MoZnGa2 (I4/mmm)
functional: DFT (r2SCAN)
worst-axis resistivity scaling figure of merit ρ0 × λ: 61.8 ×10⁻¹⁶ Ω m²

Ba2AgO2F (R-3m)
functional: DFT (r2SCAN)
theoretical volume deformation potential of the minimum direct band gap: 1.71 eV
bulk modulus: 48.3 GPa

CaPbBr4 (P2/m)
functional: r²SCAN+rVV10
formation energy per atom: -1.66 eV/atom

Sc2TiSe4 (C2/m)
functional: DFT (r2SCAN)
⟨V_Bader⟩(Sc): 10.8 Å^3
⟨V_Bader⟩(Ti): 11.8 Å^3
⟨V_Bader⟩(Se): 31.3 Å^3

InGa2AlSe6 (C2/c)
functional: r²SCAN+rVV10
formation energy per atom: -0.70 eV/atom

Mg2Au4Zn3 (C2/m)
functional: DFT (r2SCAN)
first-neighbor distance r(Zn–Zn): 2.56 Å
Au–Zn nearest-neighbor distance: 2.63 Å
Mg–Au nearest-neighbor distance: 2.77 Å

La5Rh2Au5 (C2/m)
functional: DFT (r2SCAN)
N(EF): 0.58 per eV per atom

BaCdPuO5 (C2/c)
functional: DFT (r2SCAN)
formation energy per atom: -2.49 eV/atom

BiCuO2 (R-3m)
functional: DFT (r2SCAN)
energy above the ground-state hull: 141 meV/atom
cohesive energy of the solid: 3.84 eV/atom
theoretical density: 7.35 g/cm^3
SOC-corrected formation energy: -0.753 eV/atom

Sr2TbRuO6 (P21/c)
functional: DFT (r2SCAN)
electron density-of-states effective mass: 1.9 m0
effective density of states in the conduction band at 300 K: 6.7e+19 cm^-3
energy separation to the next conduction band of the same spin: 0.34 eV
hole effective mass mp*: 3.7 m0
effective hole mass for density of states calculations: 5.0 m0
Nv at 300 K: 2.8e+20 cm^-3

CsK2ZnF6 (P21/c)
functional: DFT (r2SCAN)
magnetic moment per atom: 0.10 μ_B/atom

Hf2TiZnN (P4/mmm)
functional: DFT (r2SCAN)
N(EF) with SOC: 0.48 per eV per atom
atomisation energy per atom including spin-orbit effects: 5.48 eV/atom

Zr3Ir2CuZnGa2 (Amm2)
functional: DFT (r2SCAN)
worst-axis resistivity scaling figure of merit ρ0 × λ: 58.2 ×10⁻¹⁶ Ω m²

UCm6O12 (R-3)
functional: DFT (r2SCAN)
electron density-of-states effective mass: 22 m0
effective density of states in the conduction band at 300 K: 2.5e+21 cm^-3
energy separation to the next conduction band of the same spin: 0.68 eV
hole effective mass mp*: 14 m0
effective hole mass for density of states calculations: 13 m0
Nv at 300 K: 1.2e+21 cm^-3

BaZnBiAs (I4/mmm)
functional: r²SCAN+rVV10
number of electrons in occupied 5p states per Ba atom: 6.0
occupied Ba 5p band center relative to the Fermi level: -13.99 eV
number of electrons in occupied 3d states per Zn atom: 10
occupied Zn 3d band center relative to the Fermi level: -7.96 eV
number of electrons in occupied 6s states per Bi atom: 1.8
occupied Bi 6s band center relative to the Fermi level: -10.54 eV

TiZn6 (R-3m)
functional: DFT (r2SCAN)
intensity reflection coefficient at 450 nm: 53 %
intensity reflection coefficient at 550 nm: 41 %
intensity reflection coefficient at 633 nm: 47 %
intensity reflection coefficient at 650 nm: 48 %

La3Ni2In4 (C2/m)
functional: DFT (r2SCAN)
⟨V_Bader⟩(La): 24.0 Å^3
⟨V_Bader⟩(Ni): 21.8 Å^3
⟨V_Bader⟩(In): 27.8 Å^3

NbAs (niobium monoarsenide) (I41md)
functional: DFT (r2SCAN)
Im ε_inter at ħω = 0.5 eV: 37
Im ε_inter at ħω = 0.75 eV: 30
Im ε_inter at ħω = 1 eV: 31
Im ε_inter at ħω = 1.25 eV: 20
Im ε_inter at ħω = 1.5 eV: 23
Im ε_inter at ħω = 2 eV: 22

Rh8Zn (I4/mmm)
functional: DFT (r2SCAN)
magnetic moment per atom: 0.40 μ_B/atom

Li5CmO5 (C2/m)
functional: DFT (r2SCAN)
SOC-corrected formation energy: -2.208 eV/atom
N(EF) with SOC: 0.28 per eV per atom

Sc4Pd2AuGa (R-3m)
functional: DFT (r2SCAN)
⟨V_Bader⟩(Sc): 11.2 Å^3
⟨V_Bader⟩(Pd): 25.8 Å^3
⟨V_Bader⟩(Au): 28.5 Å^3
⟨V_Bader⟩(Ga): 23.4 Å^3

AgCd2AlS4 (I-42m)
functional: r²SCAN shifted to the HSE06 gap
n(E ⊥ c) at 589 nm: 2.39
nc(589 nm): 2.38

Ba2GaTe4 (P21/m)
functional: r²SCAN+rVV10
theoretical bandgap energy: 0.00 eV

TiTaB4 (I-4m2)
functional: DFT (r2SCAN)
formation energy per atom: -0.92 eV/atom